Computed values

PBE run on Nb2Mo3(100) surface [C2/m, no. 12], 13.1 Å film finished: mean density of states in a window of roughly ±0.2 eV centred on EF = 0.756 states/eV per atom